When InSbTe₄(010) in #12 (8.6 Å thick) is calculated with mBEEF, the density of states within about 0.2 eV of the Fermi level is 0.387 states/eV per atom.
We ran DFT (LDA) on Ga₆ZnMg₅(001) in #71 (12.7 Å thick) (remark: doubtful) and found that its density of states within about 0.2 eV of the Fermi level is 0.355 states/eV per atom.
When Mo₄WNb(100) in #35 (4.7 Å thick) is calculated with hybrid DFT (HSE06), the density of states within about 0.2 eV of the Fermi level is 0.779 states/eV per atom.
We ran hybrid DFT (HSE06) on the (001) surface of Ag8In in I4/mmm (8.3 Å film) and found that its density of states within about 0.2 eV of the Fermi level is 0.302 states/eV per atom.
When Al₄Cr(110) in #87 (9.1 Å thick) is calculated with DFT-PBEsol, the density of states within about 0.2 eV of the Fermi level is 0.614 states/eV per atom, the spin polarisation near the Fermi level is 5.20 % and the largest spin moment on one atom is 0.652 μB.
We ran hybrid DFT (HSE06) on Fe₂CeP₂(100) in #139 (5.7 Å thick) and found that its density of states within about 0.2 eV of the Fermi level is 0.629 states/eV per atom.
We ran DFT (r2SCAN) on RhSr₂BaO₅(010) in #71 (8.9 Å thick) and found that its density of states within about 0.2 eV of the Fermi level is 0.145 states/eV per atom, its spin polarisation near the Fermi level is -95.03 % and its largest spin moment on one atom is 0.705 μB.
We ran DFT (r2SCAN) on Rh₈Ti(110) in #139 (11.4 Å thick) and found that its density of states within about 0.2 eV of the Fermi level is 1.314 states/eV per atom.
We ran DFT-PBEsol on CrHfP(10-10) in #189 (11.4 Å thick) and found that its density of states within about 0.2 eV of the Fermi level is 0.727 states/eV per atom, its spin polarisation near the Fermi level is -19.40 % and its largest spin moment on one atom is 1.824 μB.
We ran hybrid DFT (HSE06) on CrV₈ in #139 and found that its density of states within about 0.2 eV of the Fermi level is 1.175 states/eV per atom.
We ran BEEF-vdW on Cu₂AgAu₂Pd₂(001) in #12 (5.9 Å thick) (remark: doubtful) and found that its density of states within about 0.2 eV of the Fermi level is 0.322 states/eV per atom.
We ran hybrid DFT (HSE06) on a (001) film of Zn₅Mn₂ (thickness ≈ 10 Å, indexed as {11-23} in the underlying hexagonal cell) (remark: not the ground state) and found that its density of states within about 0.2 eV of the Fermi level is 0.288 states/eV per atom, its spin polarisation near the Fermi level is -12.73 % and its largest spin moment on one atom is 4.322 μB.
We ran DFT-PBEsol on the (010) surface of BaSi2 in C2/m (8.3 Å film) and found that its density of states within about 0.2 eV of the Fermi level is 0.438 states/eV per atom.
We ran DFT-PBEsol on AuV₂S₄(110) in #44 (6.1 Å thick) and found that its density of states within about 0.2 eV of the Fermi level is 0.433 states/eV per atom.
We ran DFT-PBEsol on SnAuPd₄(100) in #12 (12.5 Å thick) and found that its density of states within about 0.2 eV of the Fermi level is 0.456 states/eV per atom.
When PuTe2 in P4/nmm is calculated with OFR2, the density of states within about 0.2 eV of the Fermi level is 1.462 states/eV per atom, the spin polarisation near the Fermi level is 90.12 % and the largest spin moment on one atom is 5.113 μB.
We ran r2SCAN+SOC on CuZrGe(001) in #62 (14.6 Å thick) and found that its density of states within about 0.2 eV of the Fermi level is 0.559 states/eV per atom.
When FeTlSe₂ in #12 is calculated with N12 (remark: not the ground state; doubtful), the density of states within about 0.2 eV of the Fermi level is 0.694 states/eV per atom.
When AlAg₃(11-20) in #166 (4.3 Å thick) is calculated with SG4, the density of states within about 0.2 eV of the Fermi level is 0.457 states/eV per atom.
When the (110) surface of Au2AgZn in P4/mmm (8.3 Å film) is calculated with DFT-PBEsol (remark: doubtful), the density of states within about 0.2 eV of the Fermi level is 0.335 states/eV per atom.
We ran DFT (r2SCAN) on La₂CaAs₂(100) in #127 (12.0 Å thick) and found that its density of states within about 0.2 eV of the Fermi level is 0.542 states/eV per atom.
We ran DFT-PBEsol on the (11-20) surface of Zr6InC in R-3 (4.3 Å film) and found that its density of states within about 0.2 eV of the Fermi level is 1.034 states/eV per atom.
When PtNbGe in #187 is calculated with DFT-PBEsol, the density of states within about 0.2 eV of the Fermi level is 0.714 states/eV per atom, the mean Fermi velocity is 3.608 10⁵ m/s, the shear modulus (Hill average) is 68.56 GPa, the Young's modulus (Hill average) is 185.7 GPa, the elastic constant C11 is 328.2 GPa and the elastic constant C12 is 226.3 GPa.
We ran r2SCAN+SOC on ZnCu₂Sr₂(100) in #71 (8.5 Å thick) and found that its density of states within about 0.2 eV of the Fermi level is 0.616 states/eV per atom.
We ran DFT (r2SCAN) on a (10-10) film of Zn₂Cu₃Mg (around 11 angstroms thick, outermost copper swapped out for nickel) and found that its density of states within about 0.2 eV of the Fermi level is 0.388 states/eV per atom.
When AlOsMoLi(110) in #216 (6.4 Å thick) is calculated with HSEsol, the density of states within about 0.2 eV of the Fermi level is 0.574 states/eV per atom.
We ran DFT (r2SCAN) on the (101) surface of Y5CuGa4 in P4/mmm (13.7 Å film) and found that its density of states within about 0.2 eV of the Fermi level is 0.597 states/eV per atom.
When ordered YGa₁.₅Al₁.₅(0001) in #166 (9.3 Å thick) is calculated with r2SCAN+rVV10 (remark: doubtful), the density of states within about 0.2 eV of the Fermi level is 0.595 states/eV per atom.
We ran hybrid DFT (HSE06) on the (110) surface of IrCoCuAl in F-43m (8.2 Å film) and found that its density of states within about 0.2 eV of the Fermi level is 0.334 states/eV per atom, its spin polarisation near the Fermi level is -1.41 % and its largest spin moment on one atom is 2.092 μB.
We ran HISS+SOC on SnAu₂In₂(010) in #11 (7.1 Å thick) and found that its density of states within about 0.2 eV of the Fermi level is 0.464 states/eV per atom.
We ran HISS on the (100) surface plane of triiron aluminide (Fe₃Al) in #139 (8.0 Å thick) (remark: doubtful: the run may have ended in a false, metastable or unconverged electronic or spin state) and found that its density of states within about 0.2 eV of the Fermi level is 0.228 states/eV per atom and its spin polarisation near the Fermi level is 27.55 %.
When Cu₂Pt₃(10-11) in #166 (9.4 Å thick) is calculated with DFT (LDA), the density of states within about 0.2 eV of the Fermi level is 1.044 states/eV per atom.